DFT results

crystal	symmetry	case	functional	remark	result
platinum dialuminide	Fm-3m, #225	Sb diffusing by the vacancy mechanism, on Al's site, paired with a vacancy of Al, rich limits set by the pure elements or spontaneous vacancies, ignoring other compounds	r²SCAN	this method missed its lab check; diffusion in real samples may be far faster	Q with thermal equilibrium vacancies (Pt-rich limit) 2.08 eV; Q with thermal equilibrium vacancies (Al-rich limit) 3.53 eV
dissociation of adsorbed SiH3CH2CHCH2 into adsorbed SiH2CH2CHCH2 and H on the Co/Si-terminated CoSi2(110) surface	-	-	harmonic transition-state theory on rev-vdW-DF2	this method missed its lab check on barriers; it probably has a faster way to split; the saddle is mainly another motion than the bond's breaking	log10 of the rate constant of the forward reaction in s⁻¹ at 200 °C 7.1; log10 of the rate constant of the forward reaction in s⁻¹ at 300 °C 8.1; log10 of the rate constant of the forward reaction in s⁻¹ at 400 °C 8.7; log10 of the backward rate constant in site⁻¹ s⁻¹ at 300 °C and unit coverages 1.5; reactive sticking coefficient at 300 °C (log10) 0.0
parallel bilayer of CdI2-type ZnBr2 on PtSe2 sliding from AbC AbC to AbC BcA stacking	-	sites lettered from the bottom, anions in capitals, strained to a common lattice	rev-vdW-DF2	not checked against measurements; sensitive to the choice of valence shells	interlayer binding energy (in AbC BcA stacking) 15.65 meV/Å²; barrier for layer sliding away from the AbC BcA registry 14.85 meV per unit cell; sliding barrier per area (out of AbC BcA stacking) 1.236 meV/Å²; sliding activation energy out of AbC AbC stacking 13.87 meV per unit cell; peak interlayer shear stress (out of AbC BcA stacking) 280 MPa
interstitial oxygen near the interfaces of a HfO2/SiO2 bilayer dielectric on Si(110)	-	1.1 Å into the amorphous HfO2 from interface 3, the second interface of SiO2 with HfO2, bonded to 3 Hf + 1 O at charge 0, bonded to 2 Hf at charge -2	TASK	one site in one model; its depth differs with its charge; the same calculation in HSE06 missed its lab check	effective Hubbard correlation energy U of the defect at charge -1 0.13 eV